Relaxed structures from a DFT study of interstitial Al at the 1/2⟨110⟩ 60° dislocation in Al (Fm-3m)

They can include metastable forms and reference structures, such as a clean host or a free molecule. Learned potentials proposed many of the starting structures, and made any amorphous part.

The defect in the dipole's cell (Al631), relaxed in PBEsol with the first 423 atoms held:
631
Lattice="43.3893 0 -0.7098 1.2841 27.7781 0.7352 0 0 8.5178" pbc="T T T"
Al 42.283 10.453 -0.291
Al 39.009 12.646 -0.262
Al 22.583 3.271 -0.233
Al 24.313 5.518 -0.17
Al 40.767 8.048 -0.192
Al 37.442 10.248 -0.186
Al 37.671 3.33 -0.068
Al 29.294 5.449 -0.14
Al 34.268 5.519 -0.109
Al 39.254 5.678 -0.104
Al 26.018 7.792 -0.125
Al 30.944 7.769 -0.119
Al 21.109 7.94 -0.125
Al 35.867 7.873 -0.133
Al 27.684 10.086 -0.096
Al 32.569 10.109 -0.125
Al 22.811 10.21 -0.08
Al 41.154 1.187 -0.003
Al 42.734 3.523 -0.03
Al 2.209 8.272 0.344
Al 3.698 10.674 0.251
Al 0.896 5.864 0.652
Al 2.873 1.386 0.794
Al 4.491 3.717 0.83
Al 44.328 24.488 0.819
Al 42.745 22.14 0.854
Al 8.019 1.49 0.991
Al 42.991 15.171 1.014
Al 18.273 1.177 1.109
Al 13.153 1.408 1.09
Al 9.747 3.768 1.118
Al 6.125 5.994 1.135
Al 41.42 12.756 1.096
Al 20.053 3.373 1.179
Al 14.944 3.61 1.175
Al 21.814 5.596 1.242
Al 43.195 8.152 1.166
Al 39.868 10.345 1.187
Al 26.805 5.466 1.262
Al 31.78 5.468 1.298
Al 36.758 5.592 1.316
Al 16.768 5.804 1.251
Al 41.759 5.77 1.322
Al 11.492 6.012 1.274
Al 28.48 7.762 1.299
Al 33.406 7.808 1.298
Al 23.559 7.853 1.292
Al 18.676 8.045 1.302
Al 38.322 7.954 1.264
Al 13.914 8.303 1.338
Al 25.244 10.131 1.331
Al 30.127 10.079 1.312
Al 35.008 10.167 1.269
Al 38.609 1.086 1.392
Al 40.196 3.424 1.367
Al 9.278 8.399 1.398
Al 20.391 10.314 1.353
Al 15.6 10.571 1.396
Al 22.07 12.585 1.393
Al 17.28 12.84 1.433
Al 10.841 10.766 1.463
Al 12.485 13.056 1.479
Al 18.94 15.113 1.468
Al 14.131 15.335 1.505
Al 9.285 15.421 1.545
Al 15.8 17.611 1.541
Al 2.543 26.828 1.519
Al 4.59 8.361 1.597
Al 6.091 10.733 1.584
Al 7.673 13.087 1.55
Al 4.438 15.35 1.617
Al 1.169 17.57 1.647
Al 6.042 17.709 1.586
Al 10.927 17.733 1.557
Al 2.744 19.945 1.594
Al 17.502 19.881 1.586
Al 12.593 20.028 1.586
Al 7.667 20.05 1.58
Al 19.306 22.127 1.638
Al 4.342 22.299 1.57
Al 14.298 22.302 1.631
Al 9.317 22.37 1.6
Al 5.97 24.639 1.578
Al 7.621 26.969 1.622
Al 2.851 12.971 1.67
Al 16.026 24.549 1.694
Al 10.992 24.67 1.651
Al 12.698 26.944 1.728
Al 1.298 10.569 1.763
Al 17.784 26.762 1.766
Al 1.9 3.621 2.147
Al 0.314 1.288 2.159
Al 3.465 5.945 2.217
Al 43.389 26.731 2.198
Al 5.437 1.463 2.298
Al 43.678 19.864 2.326
Al 7.12 3.751 2.441
Al 43.83 12.869 2.449
Al 42.132 17.473 2.403
Al 15.714 1.298 2.523
Al 10.59 1.477 2.476
Al 42.283 10.453 2.548
Al 40.58 15.061 2.495
Al 22.583 3.271 2.606
Al 17.508 3.488 2.596
Al 12.357 3.721 2.583
Al 40.767 8.048 2.648
Al 39.009 12.646 2.577
Al 29.294 5.449 2.7
Al 24.312 5.518 2.669
Al 34.268 5.519 2.73
Al 19.304 5.694 2.663
Al 39.254 5.678 2.736
Al 14.176 5.92 2.684
Al 8.78 6.023 2.666
Al 26.018 7.792 2.714
Al 30.943 7.769 2.72
Al 21.109 7.94 2.714
Al 35.867 7.873 2.706
Al 16.274 8.166 2.736
Al 27.684 10.086 2.743
Al 32.569 10.109 2.714
Al 37.442 10.248 2.653
Al 41.154 1.187 2.837
Al 37.671 3.33 2.771
Al 42.734 3.523 2.809
Al 11.592 8.408 2.785
Al 22.811 10.21 2.76
Al 17.988 10.436 2.791
Al 13.221 10.698 2.846
Al 19.672 12.708 2.832
Al 6.946 8.365 2.88
Al 8.466 10.761 2.934
Al 14.886 12.964 2.875
Al 10.078 13.096 2.929
Al 21.332 14.981 2.868
Al 16.541 15.235 2.907
Al 11.711 15.399 2.942
Al 18.22 17.507 2.947
Al 5.264 13.044 3.023
Al 6.861 15.402 2.995
Al 3.602 17.651 3.031
Al 8.484 17.739 2.988
Al 13.367 17.689 2.969
Al 5.204 20.01 3.003
Al 15.051 19.967 3.008
Al 10.131 20.057 3.002
Al 1.852 22.226 2.984
Al 6.83 22.35 3.002
Al 11.806 22.353 3.037
Al 3.457 24.572 2.968
Al 8.481 24.676 3.034
Al 5.082 26.911 2.983
Al 3.698 10.674 3.091
Al 2.017 15.271 3.087
Al 16.796 22.224 3.058
Al 18.557 24.448 3.121
Al 13.506 24.626 3.097
Al 10.161 26.978 3.105
Al 2.209 8.272 3.184
Al 20.337 26.644 3.191
Al 15.237 26.868 3.173
Al 0.896 5.864 3.491
Al 2.873 1.386 3.633
Al 4.491 3.717 3.669
Al 42.745 22.14 3.694
Al 44.328 24.488 3.658
Al 8.019 1.49 3.83
Al 18.273 1.177 3.948
Al 13.153 1.408 3.929
Al 41.42 12.756 3.935
Al 42.991 15.171 3.853
Al 20.053 3.373 4.018
Al 14.944 3.61 4.014
Al 9.747 3.768 3.958
Al 6.125 5.994 3.974
Al 43.195 8.152 4.005
Al 39.868 10.345 4.027
Al 26.805 5.466 4.102
Al 31.78 5.468 4.137
Al 21.814 5.596 4.082
Al 16.768 5.804 4.09
Al 11.492 6.012 4.114
Al 28.48 7.762 4.138
Al 33.406 7.808 4.137
Al 23.559 7.853 4.131
Al 18.676 8.045 4.142
Al 38.322 7.954 4.104
Al 35.008 10.167 4.108
Al 38.609 1.086 4.231
Al 40.196 3.424 4.206
Al 36.758 5.592 4.155
Al 41.759 5.77 4.161
Al 13.914 8.303 4.177
Al 9.278 8.399 4.238
Al 25.244 10.131 4.17
Al 30.127 10.079 4.152
Al 20.391 10.314 4.192
Al 15.6 10.571 4.235
Al 22.07 12.585 4.233
Al 10.841 10.766 4.302
Al 17.28 12.84 4.272
Al 12.485 13.056 4.318
Al 18.94 15.113 4.308
Al 14.131 15.335 4.344
Al 4.59 8.361 4.436
Al 6.091 10.733 4.423
Al 7.673 13.087 4.389
Al 9.285 15.421 4.384
Al 15.8 17.611 4.38
Al 6.042 17.709 4.425
Al 10.927 17.733 4.397
Al 2.744 19.945 4.433
Al 17.502 19.881 4.426
Al 12.593 20.028 4.425
Al 7.667 20.05 4.419
Al 4.342 22.299 4.409
Al 9.317 22.37 4.44
Al 5.97 24.639 4.417
Al 2.543 26.828 4.358
Al 2.851 12.971 4.509
Al 4.438 15.35 4.456
Al 1.169 17.57 4.487
Al 19.306 22.127 4.477
Al 14.298 22.302 4.47
Al 16.026 24.549 4.533
Al 10.992 24.67 4.49
Al 7.621 26.969 4.461
Al 1.298 10.569 4.602
Al 17.784 26.762 4.605
Al 12.698 26.944 4.567
Al 0.314 1.288 4.998
Al 1.9 3.621 4.986
Al 43.389 26.731 5.037
Al 5.437 1.463 5.137
Al 3.465 5.945 5.056
Al 42.132 17.473 5.243
Al 43.678 19.864 5.165
Al 10.59 1.477 5.316
Al 7.12 3.751 5.281
Al 43.83 12.869 5.289
Al 40.58 15.061 5.334
Al 15.714 1.298 5.362
Al 22.583 3.271 5.445
Al 17.508 3.488 5.436
Al 12.357 3.721 5.422
Al 42.283 10.453 5.387
Al 39.009 12.646 5.417
Al 29.294 5.449 5.539
Al 24.312 5.518 5.508
Al 19.304 5.694 5.502
Al 14.176 5.92 5.523
Al 8.78 6.023 5.506
Al 35.867 7.873 5.545
Al 40.767 8.048 5.487
Al 37.442 10.248 5.493
Al 37.671 3.33 5.61
Al 42.734 3.523 5.648
Al 34.268 5.519 5.57
Al 39.254 5.678 5.575
Al 26.018 7.792 5.553
Al 30.944 7.769 5.56
Al 21.109 7.94 5.553
Al 16.274 8.166 5.576
Al 11.592 8.408 5.624
Al 27.684 10.086 5.582
Al 32.569 10.109 5.554
Al 22.811 10.21 5.599
Al 17.988 10.436 5.63
Al 41.154 1.187 5.676
Al 6.946 8.365 5.72
Al 13.221 10.698 5.685
Al 19.672 12.708 5.671
Al 14.886 12.964 5.714
Al 21.332 14.981 5.707
Al 16.541 15.235 5.746
Al 8.466 10.761 5.773
Al 10.078 13.096 5.768
Al 6.861 15.402 5.835
Al 11.711 15.399 5.781
Al 18.22 17.507 5.787
Al 8.484 17.739 5.827
Al 13.367 17.689 5.809
Al 5.204 20.01 5.842
Al 15.051 19.967 5.847
Al 10.131 20.057 5.841
Al 1.852 22.226 5.823
Al 6.83 22.35 5.841
Al 3.457 24.572 5.807
Al 5.082 26.911 5.823
Al 3.698 10.674 5.93
Al 5.264 13.044 5.863
Al 2.017 15.271 5.926
Al 3.602 17.651 5.871
Al 16.796 22.224 5.897
Al 11.806 22.353 5.877
Al 13.506 24.626 5.936
Al 8.481 24.676 5.873
Al 10.161 26.978 5.945
Al 2.209 8.272 6.023
Al 18.557 24.448 5.96
Al 20.337 26.644 6.031
Al 15.237 26.868 6.012
Al 0.896 5.864 6.33
Al 2.873 1.386 6.472
Al 4.491 3.717 6.508
Al 42.745 22.14 6.533
Al 44.328 24.488 6.497
Al 8.019 1.49 6.669
Al 42.991 15.171 6.692
Al 18.273 1.177 6.787
Al 13.153 1.408 6.769
Al 9.747 3.768 6.797
Al 6.125 5.994 6.814
Al 43.195 8.152 6.845
Al 41.42 12.756 6.775
Al 20.053 3.373 6.858
Al 14.944 3.61 6.853
Al 26.805 5.466 6.941
Al 21.814 5.596 6.921
Al 16.768 5.804 6.929
Al 38.322 7.954 6.943
Al 35.008 10.167 6.948
Al 39.868 10.345 6.866
Al 40.196 3.424 7.046
Al 31.78 5.468 6.976
Al 36.758 5.592 6.995
Al 41.759 5.77 7
Al 11.493 6.012 6.953
Al 28.48 7.762 6.977
Al 33.406 7.808 6.976
Al 23.559 7.853 6.971
Al 18.676 8.045 6.981
Al 13.914 8.303 7.016
Al 25.244 10.131 7.01
Al 30.127 10.079 6.991
Al 20.391 10.314 7.032
Al 38.609 1.086 7.071
Al 9.278 8.399 7.077
Al 15.6 10.571 7.074
Al 10.841 10.766 7.142
Al 22.07 12.585 7.072
Al 17.28 12.84 7.112
Al 18.94 15.113 7.147
Al 7.673 13.087 7.228
Al 12.485 13.056 7.157
Al 14.131 15.335 7.183
Al 9.285 15.421 7.223
Al 15.8 17.611 7.219
Al 10.927 17.733 7.236
Al 4.342 22.299 7.248
Al 2.543 26.828 7.197
Al 4.59 8.361 7.275
Al 6.091 10.733 7.262
Al 2.851 12.971 7.348
Al 4.438 15.35 7.295
Al 1.169 17.57 7.326
Al 6.042 17.709 7.265
Al 2.744 19.945 7.273
Al 17.502 19.881 7.265
Al 12.593 20.028 7.264
Al 7.667 20.05 7.258
Al 19.306 22.127 7.316
Al 14.298 22.302 7.31
Al 9.317 22.37 7.279
Al 5.97 24.639 7.256
Al 10.992 24.67 7.33
Al 7.621 26.969 7.301
Al 1.298 10.569 7.442
Al 16.026 24.549 7.372
Al 17.784 26.762 7.445
Al 12.698 26.944 7.406
Al 0.314 1.288 7.838
Al 1.9 3.621 7.826
Al 3.465 5.945 7.895
Al 43.389 26.731 7.876
Al 5.437 1.463 7.977
Al 43.678 19.864 8.005
Al 7.12 3.751 8.12
Al 43.83 12.869 8.128
Al 42.132 17.473 8.082
Al 15.714 1.298 8.202
Al 10.59 1.477 8.155
Al 40.58 15.061 8.174
Al 17.508 3.488 8.275
Al 12.357 3.721 8.262
Al 19.304 5.694 8.341
Al 8.78 6.023 8.345
Al 14.176 5.92 8.362
Al 16.274 8.166 8.415
Al 11.592 8.408 8.464
Al 17.988 10.436 8.47
Al 13.221 10.698 8.524
Al 19.672 12.708 8.511
Al 21.332 14.981 8.546
Al 6.946 8.365 8.559
Al 8.466 10.761 8.613
Al 14.886 12.964 8.553
Al 10.078 13.096 8.607
Al 16.541 15.235 8.586
Al 11.711 15.399 8.621
Al 18.22 17.507 8.626
Al 13.367 17.689 8.648
Al 3.457 24.572 8.647
Al 5.264 13.044 8.702
Al 6.861 15.402 8.674
Al 3.602 17.651 8.71
Al 8.484 17.739 8.667
Al 5.204 20.01 8.681
Al 15.051 19.967 8.687
Al 10.131 20.057 8.68
Al 1.852 22.226 8.663
Al 16.796 22.224 8.737
Al 6.83 22.35 8.681
Al 11.806 22.353 8.716
Al 8.481 24.676 8.713
Al 5.082 26.911 8.662
Al 2.017 15.271 8.766
Al 18.557 24.448 8.8
Al 13.506 24.626 8.776
Al 10.161 26.978 8.784
Al 20.337 26.644 8.87
Al 15.237 26.868 8.852
Al 25.92 0.87 -0.267
Al 20.818 1.072 -0.309
Al 27.628 3.132 -0.172
Al 34.18 12.461 -0.169
Al 30.978 0.806 -0.116
Al 32.628 3.169 -0.098
Al 29.326 12.386 -0.096
Al 36.069 1.003 -0.036
Al 24.477 12.484 -0.049
Al 26.596 21.807 0.212
Al 28.719 23.994 0.329
Al 25.425 26.452 0.361
Al 30.592 26.179 0.557
Al 34.233 24.106 0.747
Al 35.769 26.451 0.734
Al 39.322 24.315 0.815
Al 40.866 26.642 0.764
Al 41.245 19.762 0.945
Al 37.872 21.952 0.933
Al 39.724 17.361 1.037
Al 32.815 21.768 0.971
Al 23.371 0.972 1.124
Al 38.176 14.946 1.13
Al 36.436 19.556 1.068
Al 28.465 0.792 1.227
Al 25.113 3.192 1.209
Al 36.599 12.545 1.206
Al 33.364 14.753 1.245
Al 34.937 17.141 1.172
Al 30.128 3.127 1.286
Al 35.147 3.249 1.342
Al 26.896 12.412 1.349
Al 31.756 12.402 1.291
Al 28.533 14.693 1.349
Al 30.161 16.964 1.325
Al 31.7 19.345 1.282
Al 33.525 0.907 1.358
Al 23.725 14.859 1.418
Al 25.392 17.134 1.435
Al 20.619 17.375 1.504
Al 27.057 19.41 1.457
Al 22.328 19.639 1.545
Al 30.004 21.742 1.534
Al 24.116 21.903 1.591
Al 26.156 24.161 1.697
Al 21.078 24.349 1.699
Al 28 26.341 1.825
Al 22.876 26.555 1.772
Al 31.611 23.985 2.077
Al 33.194 26.332 2.092
Al 36.796 24.221 2.222
Al 41.823 24.401 2.235
Al 38.326 26.549 2.173
Al 40.302 22.047 2.309
Al 38.831 19.66 2.416
Al 35.348 21.871 2.354
Al 20.817 1.072 2.53
Al 37.326 17.25 2.519
Al 25.924 0.867 2.582
Al 35.772 14.841 2.605
Al 34.045 19.46 2.57
Al 30.988 0.828 2.723
Al 27.63 3.13 2.667
Al 32.631 3.176 2.741
Al 29.325 12.385 2.744
Al 34.18 12.462 2.671
Al 30.953 14.693 2.725
Al 32.549 17.045 2.67
Al 36.078 1.007 2.803
Al 24.477 12.484 2.792
Al 26.123 14.758 2.806
Al 27.764 17.026 2.809
Al 29.39 19.291 2.759
Al 23.008 17.248 2.893
Al 24.701 19.517 2.931
Al 26.485 21.779 2.946
Al 19.932 19.763 2.992
Al 21.733 22.015 3.049
Al 28.854 24.039 3.091
Al 23.596 24.249 3.109
Al 25.425 26.449 3.206
Al 30.605 26.269 3.4
Al 34.262 24.148 3.599
Al 35.789 26.465 3.573
Al 40.864 26.641 3.604
Al 37.831 21.958 3.747
Al 39.316 24.312 3.655
Al 41.245 19.762 3.784
Al 32.875 21.798 3.765
Al 39.725 17.36 3.877
Al 36.429 19.558 3.892
Al 23.371 0.971 3.963
Al 25.114 3.191 4.049
Al 36.598 12.544 4.045
Al 38.175 14.947 3.968
Al 34.937 17.139 4.002
Al 28.462 0.792 4.079
Al 30.127 3.127 4.127
Al 31.757 12.402 4.132
Al 33.363 14.758 4.086
Al 31.697 19.36 4.103
Al 28.829 21.586 4.102
Al 33.537 0.921 4.2
Al 35.15 3.253 4.183
Al 26.897 12.415 4.19
Al 28.534 14.701 4.189
Al 30.153 17 4.167
Al 23.726 14.859 4.258
Al 25.387 17.129 4.277
Al 20.621 17.378 4.345
Al 27.059 19.401 4.29
Al 22.341 19.648 4.389
Al 24.173 21.912 4.457
Al 26.171 24.135 4.52
Al 21.08 24.35 4.54
Al 22.872 26.556 4.611
Al 28.014 26.302 4.67
Al 31.66 24.103 4.864
Al 33.226 26.378 4.941
Al 38.325 26.549 5.015
Al 40.292 22.048 5.141
Al 36.79 24.224 5.069
Al 41.824 24.4 5.073
Al 35.381 21.862 5.175
Al 38.826 19.663 5.251
Al 25.923 0.862 5.417
Al 20.817 1.073 5.369
Al 35.771 14.845 5.445
Al 37.327 17.251 5.355
Al 34.068 19.425 5.398
Al 27.628 3.13 5.507
Al 34.181 12.461 5.51
Al 32.542 17.062 5.507
Al 30.981 0.822 5.571
Al 36.075 1.007 5.646
Al 32.63 3.173 5.582
Al 29.326 12.387 5.584
Al 24.478 12.485 5.631
Al 30.953 14.7 5.559
Al 26.126 14.761 5.646
Al 27.769 17.041 5.647
Al 29.383 19.339 5.646
Al 30.896 21.657 5.631
Al 23.01 17.254 5.734
Al 24.727 19.535 5.773
Al 19.929 19.762 5.829
Al 26.642 21.806 5.854
Al 21.74 22.016 5.886
Al 28.858 23.93 5.922
Al 23.603 24.251 5.949
Al 25.429 26.443 6.039
Al 30.599 26.231 6.264
Al 34.244 24.148 6.432
Al 35.779 26.463 6.419
Al 40.865 26.641 6.442
Al 39.315 24.311 6.493
Al 41.242 19.764 6.623
Al 37.842 21.955 6.587
Al 39.725 17.36 6.716
Al 36.439 19.551 6.736
Al 23.371 0.971 6.799
Al 38.175 14.95 6.808
Al 34.935 17.143 6.846
Al 33.18 21.694 6.788
Al 28.459 0.785 6.919
Al 25.112 3.193 6.886
Al 36.598 12.544 6.885
Al 33.365 14.757 6.921
Al 33.507 0.892 7.04
Al 30.125 3.128 6.967
Al 35.143 3.245 7.022
Al 26.898 12.415 7.029
Al 31.756 12.402 6.968
Al 28.536 14.702 7.027
Al 30.159 16.996 6.999
Al 31.708 19.364 6.981
Al 23.726 14.861 7.096
Al 25.391 17.137 7.112
Al 20.622 17.378 7.183
Al 27.078 19.421 7.151
Al 22.337 19.646 7.222
Al 24.196 21.915 7.287
Al 28.981 21.676 7.448
Al 26.161 24.145 7.366
Al 21.08 24.351 7.378
Al 28.012 26.301 7.496
Al 22.873 26.558 7.45
Al 31.426 23.728 7.72
Al 33.135 26.282 7.776
Al 36.805 24.232 7.904
Al 41.821 24.4 7.912
Al 38.331 26.553 7.854
Al 40.294 22.047 7.98
Al 38.831 19.659 8.094
Al 35.482 21.846 8.099
Al 37.324 17.253 8.197
Al 35.772 14.843 8.285
Al 32.551 17.045 8.347
Al 34.065 19.443 8.267
Al 30.954 14.693 8.395
Al 26.123 14.76 8.485
Al 27.765 17.023 8.483
Al 29.4 19.277 8.508
Al 23.011 17.25 8.572
Al 24.708 19.522 8.605
Al 19.93 19.762 8.668
Al 21.73 22.015 8.712
Al 23.602 24.255 8.787

The defect in the perfect supercell (Al244), relaxed in PBEsol with the first 33 atoms held:
244
Lattice="22.1298 0 1.4196 12.2943 20.8642 1.4196 0 0 8.5178" pbc="T T T"
Al 7.377 6.955 1.42
Al 8.196 4.637 2.839
Al 9.836 6.955 2.839
Al 6.557 9.273 2.839
Al 11.475 9.273 2.839
Al 26.228 9.273 2.839
Al 18.032 11.591 2.839
Al 22.949 11.591 2.839
Al 19.671 13.91 2.839
Al 7.377 6.955 4.259
Al 20.491 11.591 4.259
Al 22.13 13.91 4.259
Al 8.196 4.637 5.679
Al 9.836 6.955 5.679
Al 6.557 9.273 5.679
Al 11.475 9.273 5.679
Al 26.228 9.273 5.679
Al 18.032 11.591 5.679
Al 22.949 11.591 5.679
Al 19.671 13.91 5.679
Al 7.377 6.955 7.098
Al 20.491 11.591 7.098
Al 22.13 13.91 7.098
Al 8.196 4.637 8.518
Al 9.836 6.955 8.518
Al 6.557 9.273 8.518
Al 11.475 9.273 8.518
Al 26.228 9.273 8.518
Al 18.032 11.591 8.518
Al 22.949 11.591 8.518
Al 19.671 13.91 8.518
Al 20.491 11.591 9.937
Al 22.13 13.91 9.937
Al 12.26 0.002 1.42
Al 4.129 2.328 1.423
Al 9.013 2.321 1.417
Al 13.902 2.33 1.417
Al 5.751 4.641 1.422
Al 10.648 4.643 1.415
Al 15.555 4.657 1.422
Al 12.286 6.962 1.419
Al 17.197 6.985 1.417
Al 9.015 9.264 1.42
Al 13.932 9.272 1.418
Al 10.656 11.573 1.421
Al 15.577 11.587 1.419
Al 12.305 13.881 1.423
Al 13.952 16.202 1.42
Al 18.656 2.55 1.543
Al 12.6 20.752 1.554
Al 9.816 0.001 2.834
Al 14.729 0.001 2.815
Al 1.662 2.33 2.822
Al 6.575 2.319 2.839
Al 11.453 2.329 2.834
Al 21.304 2.306 2.781
Al 3.292 4.648 2.838
Al 13.094 4.654 2.835
Al 22.961 4.651 2.834
Al 4.922 6.957 2.838
Al 14.739 6.971 2.838
Al 19.667 6.987 2.84
Al 24.597 6.965 2.839
Al 16.387 9.282 2.841
Al 21.308 9.29 2.844
Al 8.197 11.572 2.844
Al 13.122 11.572 2.836
Al 27.86 11.573 2.843
Al 14.768 13.892 2.835
Al 24.573 13.897 2.843
Al 29.497 13.864 2.85
Al 11.479 16.211 2.819
Al 16.411 16.214 2.839
Al 21.306 16.22 2.84
Al 18.051 18.535 2.84
Al 22.929 18.541 2.84
Al 32.747 18.596 2.756
Al 29.552 20.843 2.754
Al 19.678 20.861 2.841
Al 16.316 2.322 2.86
Al 17.987 4.745 2.894
Al 9.844 13.87 2.855
Al 31.169 16.133 2.881
Al 26.187 16.204 2.85
Al 13.143 18.473 2.865
Al 27.765 18.538 2.882
Al 14.881 20.859 2.903
Al 12.241 0.004 4.237
Al 17.146 0.004 4.215
Al 4.137 2.32 4.244
Al 20.495 4.657 4.242
Al 12.313 13.866 4.24
Al 9.014 2.321 4.258
Al 13.885 2.338 4.255
Al 18.826 2.368 4.298
Al 5.75 4.639 4.255
Al 10.646 4.643 4.258
Al 15.538 4.671 4.258
Al 12.286 6.96 4.258
Al 17.19 6.994 4.277
Al 22.136 6.969 4.257
Al 9.014 9.262 4.26
Al 13.931 9.274 4.261
Al 18.846 9.291 4.257
Al 23.769 9.278 4.258
Al 10.657 11.569 4.261
Al 15.576 11.588 4.257
Al 25.402 11.584 4.262
Al 17.219 13.902 4.26
Al 27.032 13.89 4.264
Al 13.964 16.189 4.26
Al 18.855 16.22 4.26
Al 23.753 16.222 4.264
Al 28.667 16.201 4.259
Al 15.616 18.522 4.264
Al 20.488 18.54 4.26
Al 25.366 18.541 4.275
Al 30.291 18.501 4.309
Al 12.356 20.856 4.302
Al 17.261 20.856 4.281
Al 31.903 20.782 4.392
Al 19.728 0.077 5.548
Al 14.621 0.001 5.615
Al 1.737 2.321 5.636
Al 21.34 2.358 5.628
Al 11.515 16.114 5.623
Al 32.807 18.491 5.638
Al 9.824 0 5.678
Al 6.572 2.319 5.679
Al 11.45 2.327 5.678
Al 16.358 2.387 5.652
Al 13.091 4.647 5.679
Al 18.022 4.648 5.698
Al 3.316 4.655 5.669
Al 22.965 4.657 5.68
Al 4.933 6.961 5.674
Al 14.737 6.968 5.683
Al 19.659 6.99 5.663
Al 24.601 6.968 5.675
Al 16.383 9.29 5.682
Al 21.307 9.286 5.674
Al 8.196 11.568 5.675
Al 13.119 11.58 5.677
Al 27.863 11.581 5.68
Al 9.835 13.873 5.678
Al 14.766 13.889 5.68
Al 24.582 13.905 5.681
Al 29.497 13.888 5.682
Al 16.408 16.207 5.683
Al 21.302 16.222 5.68
Al 26.211 16.212 5.681
Al 31.136 16.203 5.696
Al 13.185 18.537 5.657
Al 18.048 18.533 5.684
Al 22.926 18.541 5.679
Al 27.841 18.53 5.697
Al 14.773 20.858 5.702
Al 19.686 20.86 5.684
Al 16.903 0.106 6.963
Al 10.845 18.309 6.974
Al 2.523 -0.001 7.084
Al 12.254 0.003 7.097
Al 4.132 2.324 7.098
Al 9.014 2.321 7.098
Al 13.905 2.325 7.091
Al 5.748 4.641 7.099
Al 10.645 4.642 7.097
Al 15.55 4.658 7.098
Al 20.463 4.725 7.056
Al 12.287 6.96 7.1
Al 17.199 6.978 7.095
Al 22.135 6.995 7.089
Al 9.016 9.264 7.099
Al 13.929 9.274 7.099
Al 18.847 9.287 7.097
Al 23.77 9.287 7.094
Al 10.656 11.576 7.097
Al 15.574 11.589 7.1
Al 25.404 11.587 7.098
Al 12.307 13.876 7.1
Al 17.219 13.9 7.099
Al 27.036 13.893 7.099
Al 13.947 16.203 7.096
Al 18.854 16.219 7.104
Al 23.752 16.22 7.097
Al 28.671 16.208 7.105
Al 15.6 18.53 7.101
Al 20.489 18.54 7.102
Al 25.373 18.532 7.095
Al 17.241 20.859 7.098
Al 22.083 0.015 7.181
Al 18.883 2.266 7.179
Al 30.329 18.555 7.159
Al 21.568 2.682 8.346
Al 9.822 0 8.517
Al 1.703 2.344 8.515
Al 6.568 2.319 8.52
Al 11.459 2.326 8.514
Al 16.347 2.345 8.516
Al 13.097 4.647 8.516
Al 3.313 4.655 8.525
Al 18.012 4.689 8.502
Al 23.064 4.796 8.524
Al 4.932 6.962 8.523
Al 14.742 6.964 8.518
Al 19.665 6.988 8.515
Al 24.63 7.01 8.516
Al 16.388 9.283 8.517
Al 21.308 9.286 8.518
Al 8.195 11.573 8.517
Al 13.118 11.579 8.519
Al 27.86 11.573 8.515
Al 9.838 13.871 8.521
Al 14.762 13.897 8.518
Al 24.573 13.897 8.515
Al 29.496 13.865 8.512
Al 11.49 16.171 8.534
Al 16.405 16.214 8.52
Al 21.305 16.222 8.52
Al 26.19 16.204 8.511
Al 31.137 16.158 8.52
Al 13.154 18.514 8.52
Al 18.043 18.536 8.522
Al 22.933 18.541 8.516
Al 27.797 18.516 8.521
Al 19.68 20.86 8.519
Al 20.248 0.784 9.203
Al 31.383 20.073 9.255
Al 20.495 4.699 9.936
Al 22.135 6.992 9.944
Al 18.848 9.285 9.939
Al 23.767 9.282 9.942
Al 25.394 11.571 9.938
Al 27 13.844 9.939
Al 17.218 13.902 9.936
Al 28.567 16.061 9.932
Al 18.856 16.221 9.939
Al 23.755 16.221 9.938
Al 15.597 18.535 9.945
Al 20.488 18.54 9.938
Al 25.369 18.537 9.938
Al 17.248 20.858 9.938
Al 26.979 20.861 9.952
Al 30.062 18.175 10.108
